First-principles data

Q: What does r²SCAN give for AlAuCu2Sc4 (R-3m, #166)?
A: The bulk modulus K is 96 GPa.

Q: What does r²SCAN+rVV10 give for SrAuBi3 (Pmn21)?
A: The unscreened Drude plasma energy is 3.35 eV, the smallest principal Drude plasma energy ħω_p is 3.03 eV, the position of the lowest plasmon resonance is 11.77 eV, the Q_LSP (−ε′/ε″) at 633 nm is 0.01, the solar absorptance αs (opaque) is 43 % and the visible light transmittance of a 10 nm film is 23 %.